DFT results

compound	symmetry	system	theory	remark	result	experiment
Hf2WGa2	P4/mbm, no. 127	neutral W on the Hf site, supercell size: 30 atoms, reference: pure elements	DFT-LDA	doubtful: it includes the strain energy of another functional's geometry	defect formation energy 1.5 eV	-
NaO	Cmce	(110) surface, 10.7 Å film	N12-SX	-	electron affinity 1.1 eV	-
Mg8Pd2Sn3	Cmmm, no. 65	neutral vacant Mg site (9-fold site), 26-site supercell	GGA-PBEsol	-	density of states within about 0.4 eV of the Fermi level 0.363 states/eV per atom	-
CaV2O4	I41/amd, no. 141	Cr replacing vanadium, 1/8 substitution	r²SCAN	-	calculated widest gap near the Fermi level 0.437 eV; calculated gap between filled and empty levels 0.437 eV	undoped CaV2O4 (calcium ferrite type, Pnma): optical gap 0.07 eV (polycrystal, onset of interband conductivity, optical conductivity)
Cu7PtAu	Imm2, no. 44	-	EAM (force field)	-	transverse speed of sound in a polycrystal 1.596 km/s; elastic Debye temperature 230.6 K	-
BeTe	F-43m	Pt substituting for Be, 1 in 16	r²SCAN+rVV10	doubtful: the moment doesn't fit the electron count, so bands are partly filled on this k-mesh	net spin moment of the cell 1.852 μB; largest spin moment on one atom 0.578 μB	-
Sc3CoRh2Pt6	C2/m, no. 12	-	HSE	-	net moment 0.3 μB per atom	-
Co2Ni3 (001)	I4/mmm, no. 139	17.5 Å thick film	GGA-PBEsol	-	work function 4.9 eV	-